Simulation summary

At the ωB97M-V//ωB97X-D3(BJ) level, the gas-phase ligand exchange Si(CH3)3(N(CH3)2) + Al(CH3)3 → Si(CH3)4 + Al(N(CH3)2)(CH3)2 (remark: not checked against measurements) shows an activation enthalpy at 298 K (from separated reactants, singlet path) of 57.5 kJ/mol.